Computed values

When Na on the Zn site next to In on the Zn site in wurtzite zinc oxide (P63mc) (charge 0, atom: In with 4 O at 2.02 to 2.09 Å, part of the defect) is calculated with r2SCAN ΔSCF (remark: such values missed their lab check, which had only other elements), the In 3d core-level binding energy shift relative to substitutional In on the Zn site in charge state +1 is -0.50 eV, the initial-state contribution to the In 3d core-level shift relative to substitutional In on the Zn site in charge state +1 is -0.51 eV and the final-state contribution to the In 3d core-level shift relative to In on the Zn site in charge state +1 is 0.01 eV.

We ran r2SCAN ΔSCF on an In atom (with a share of the trapped electrons; neighbours O at 2.17, 2.22, 2.24, 2.31 and 2.31 Å; nearest metal Ga at 2.66 Å; 3.66 Å from the defect) at interstitial H (charge -1; as a hydroxyl; nearest metals Ga at 2.4 Å, Ga at 2.6 Å, Ga at 2.7 Å, Ga at 2.7 Å and Ga at 2.8 Å) in a-InGaO (In:Ga = 1:5) (remark: not checked against measurements; a learned potential made the glass; metals trap two of the electrons, and in HSE06 such forms are almost never as stable as charge +1; without the cell's charged background, about 0.2 eV higher per unit of positive charge) and found that its ΔEB(In 3d) with respect to the pristine-film In average is -0.30 eV.